| crystal | symmetry | method | remark | result |
|---|---|---|---|---|
| SnRh₅Ti₂ | Pbam | r2SCAN meta-GGA | - | real part of the dielectric function at 633 nm 17; imaginary dielectric function ε2(633 nm) 40 |
| Ba₂EuCmO₆ | Fm-3m | r2SCAN meta-GGA | - | on-site magnetic moment m_Eu 5.82 μ_B; Cm magnetic moment 5.14 μ_B; on-site magnetic moment m_O -0.15 μ_B |
| YFr₃F₇ | Cm | r2SCAN meta-GGA | - | formation enthalpy -3.20 eV per atom |
| Mn₂Bi₃O₇ | Cm | r²SCAN+U | - | mh at 12° to the (001) plane normal 0.75 m_e; m* of holes at 12° from the a-axis 2.2 m_e |
| TaNbNiRh | P4mm | r2SCAN meta-GGA | - | 450 nm reflectance 58 %; 550 nm reflectance 57 %; 633 nm reflectance 56 %; 650 nm reflectance 57 % |
| In₆Rh₅Ni | P2/m | r2SCAN meta-GGA | - | mean Bader atomic volume of nickel 13.9 Å3; mean Bader atomic volume of rhodium 18.0 Å3; mean Bader atomic volume of indium 15.2 Å3 |
| Sr3YbMn2O8 | Amm2 | r²SCAN+U | - | on-site magnetic moment m_Yb -0.66 μ_B |
| Pu₂NaRb₃O₉ | P-3m1 | r2SCAN meta-GGA | - | V/N 16.0 Å³/atom |
| Cu₆Ca₂As₅ | I4/mmm | r2SCAN meta-GGA | - | Ca 3d partial density of states at the Fermi level per eV per Ca atom 0.084; Cu 3d partial density of states at the Fermi level per eV per Cu atom 0.11; As 4s partial density of states at the Fermi level per eV per As atom 0.026; As 4p partial density of states at the Fermi level per eV per As atom 0.32 |
| AlGaPt₂Fe₂Ti₂ | P-4m2 | r2SCAN meta-GGA | - | Ti 3d partial density of states at the Fermi level per eV per Ti atom 0.37; Fe 3d partial density of states at the Fermi level per eV per Fe atom 0.50; Pt 5d partial density of states at the Fermi level per eV per Pt atom 0.15; Ga 4s partial density of states at the Fermi level per eV per Ga atom 0.021; Ga 4p partial density of states at the Fermi level per eV per Ga atom 0.14; Al 3p partial density of states at the Fermi level per eV per Al atom 0.15 |
| C9H14GdN3O10 | P-1 | HSE06 hybrid DFT | - | calculated direct band gap 6.35 eV |
| NiRh2 | Immm | r2SCAN meta-GGA | - | magnetic polarization J 0.51 T; spin polarisation at the Fermi level 21 % |
| CuCo2(PO4)2 | P-1 | r²SCAN+U | - | maximum integrated spin magnetization within an atomic sphere 2.59 μ_B |
| IrLa₆Se₃S₂ | C2/m | r²SCAN+rVV10 | - | shear modulus μ 35.8 GPa; modulus of elasticity 92.8 GPa; Poisson ratio (ν) 0.30; mass density 6.77 g/cm³; bulk modulus 75.5 GPa; elastic anisotropy index Aᵁ 0.97 |
| Ca2Cu2Sn | C2/c | r2SCAN meta-GGA | - | Ca 3d partial density of states at the Fermi level per eV per Ca atom 0.27; Cu 3d partial density of states at the Fermi level per eV per Cu atom 0.036; Sn 5s partial density of states at the Fermi level per eV per Sn atom 0.017; Sn 5p partial density of states at the Fermi level per eV per Sn atom 0.17 |
| BiCoHf₃ | P2₁/m | r2SCAN meta-GGA | - | 450 nm reflectance 47 %; 550 nm reflectance 48 %; 633 nm reflectance 50 %; 650 nm reflectance 49 % |
| AlSiP | R3m | r²SCAN with spin–orbit coupling | - | spin splitting of the valence band 0.00 meV; conduction-band spin splitting 0.00 meV |
| GaCo₃Sc₂ | R-3m | r2SCAN meta-GGA | - | logarithmic derivative of the magnetic moment with respect to volume 1.30; bulk modulus 122 GPa |
| SnAlS₂ | I4/mcm | r2SCAN meta-GGA | - | V/N 23.9 Å³/atom |
| Zn₃Ti₂Sc | P4/mmm | r2SCAN meta-GGA | metallic, and in good metals electrons carry most of the heat | Pugh's ductility index (B/G) 1.94; compressional wave velocity 5.54 km s⁻¹; S-wave velocity VS 3.06 km s⁻¹; Debye velocity 3.41 km s⁻¹; ΘD 400 K; glass limit of κ_lat 1.0 W/mK |
| La8Te4SeS3 | R-3m | r²SCAN+rVV10 | - | wavelength of the dip in reflectivity 510 nm; minimum reflectance of the dip 15 % |
| Ca₅Ba | P-62m | r2SCAN meta-GGA | - | magnetic polarization J 0.005 T; spin polarisation at the Fermi level -28 % |
| Sn₂Cu₂Ce | P4/nmm | r2SCAN meta-GGA | - | logarithmic derivative of the magnetic moment with respect to volume 0.53; bulk modulus 81.9 GPa |
| W2MoSe2S4 | P3m1 | r²SCAN+rVV10 | - | mass density 7.10 g/cm³ |